CoSi<sub>2</sub>O<sub>5</sub> [P2<sub>1</sub>, #4] by r²SCAN+U → net magnetization 0.00 Bohr magnetons per atom
NiHoBC [P4/nmm, #129] by PBE (remark: 4f moments left out) → net magnetization 0.00 Bohr magnetons per atom
Al<sub>3</sub>Ni<sub>4</sub>Si [R3, #146] by PBE → net magnetization 0.00 Bohr magnetons per atom
Sr<sub>4</sub>TeS<sub>3</sub> [R-3m, #166] by r²SCAN+rVV10 → net magnetization 0.00 Bohr magnetons per atom
ReSrO<sub>3</sub> [Pnma, #62] by r2SCAN → net magnetization 0.60 Bohr magnetons per atom
MgB<sub>2</sub>O<sub>4</sub> [Pc, #7] by r²SCAN+U → net magnetization 0.00 Bohr magnetons per atom
Sn<sub>4</sub>LiCs<sub>3</sub> [Pmmn, #59] by PBE → net magnetization 0.00 Bohr magnetons per atom
MoTa<sub>3</sub>Se<sub>2</sub> [P4mm, #99] by r²SCAN+rVV10 → net magnetization 0.00 Bohr magnetons per atom
AlNaCs<sub>2</sub>F<sub>6</sub> [Fm-3m, #225] by r²SCAN+rVV10 → net magnetization 0.00 Bohr magnetons per atom
GaLiSiO<sub>4</sub> [C222<sub>1</sub>, #20] by r2SCAN → net magnetization 0.00 Bohr magnetons per atom
GaFe<sub>3</sub>Lu<sub>2</sub> [P6<sub>3</sub>/mmc, #194] by r2SCAN → net magnetization 0.00 Bohr magnetons per atom
MnThC [P4<sub>2</sub>/mmc, #131] by PBE → net magnetization 0.00 Bohr magnetons per atom
AlLiK<sub>2</sub>F<sub>6</sub> [P6<sub>3</sub>mc, #186] by PBE → net magnetization 0.00 Bohr magnetons per atom
MgCoSi [P4122] by r2SCAN → net magnetization 0.31 Bohr magnetons per atom
SrMnO3 [Pm-3m] by r²SCAN+U → net magnetization 0.00 Bohr magnetons per atom
Ba2Sr3Mn5O15 [P4/mmm] by r²SCAN+U → net magnetization 0.00 Bohr magnetons per atom